DFT results

Within r²SCAN+rVV10, CsK2Pd4Sn2 (space group Fmm2) is found to have a volume of 35.5 Å³ per atom.
LiBaGaAl2N4 (space group P42/m) was studied in r²SCAN+rVV10, where its volume equals 12.2 Å³ per atom.
AlGeSi8Ti5 (space group Amm2) was studied in r2SCAN, where its volume equals 14.5 Å³ per atom.
Cu5Sn4 (space group Pmm2) was studied in r2SCAN, where its volume equals 17.7 Å³ per atom.